Formula; System; Method; Remark; Absolute height of the 1st of 3 peaks in the oxygen K-edge absorption spectrum [Mb]; Oxygen K-edge photoabsorption cross section at peak 2 of 3 [Mb]; O K-edge XANES peak cross-section (peak 3 of 3) [Mb]
amorphous InGaZnO₄ (a-InGaZnO₄); "O atom (neighbours Ga at 1.86 Å (which has 4 O), Zn at 2.02 Å (4 O), In at 2.19 Å (5 O), In at 2.26 Å (6 O); 2.57 Å from the defect) at an O vacancy (charge 0; the missing O was bonded to 2 In, 1 Ga and 1 Zn; nearest metals In at 2.1 Å, Zn at 2.2 Å, In at 2.3 Å, Ga at 2.4 Å and Zn at 3.3 Å), 1 eV broadening, energy scale calibrated to ZnO's measured peak"; LAK with a full core hole on r²SCAN geometries; "not checked against measurements; a learned potential made the glass"; 0.94; 1.01; 0.64
amorphous In-Zn-O with In:Zn = 1:3; "O atom (neighbours Zn at 1.88 Å (which has 4 O), Zn at 2.02 Å (5 O), Zn at 2.06 Å (4 O), In at 2.32 Å (4 O); 3.4 Å from the defect) at an O vacancy (charge 0; the missing O was bonded to 1 In and 3 Zn; nearest metals Zn at 1.7 Å, In at 1.9 Å, Zn at 1.9 Å, Zn at 2.2 Å and Zn at 3.0 Å), 1 eV broadening, energy scale calibrated to ZnO's measured peak"; r²SCAN with half a core hole; "not checked against measurements; a learned potential made the glass; it may ionize in a larger cell"; 0.91; 0.95; 0.76